When an O atom (bonded to 1 In, 1 Ga and 1 Zn; 2.64 Å from the defect) at an O vacancy holding one H (charge +1; as H on metal; the missing O was bonded to 2 In, 1 Ga and 1 Zn; nearest metals Ga at 1.8 Å, In at 2.2 Å, In at 2.3 Å, Zn at 2.4 Å and In at 3.6 Å) in non-crystalline InGaZnO4 formed by cooling at 270 kelvin per picosecond is calculated with HSE06 on r2SCAN geometries (remark: such values missed their lab check; a learned potential made the glass), the ¹⁷O C_Q is 5.08 MHz.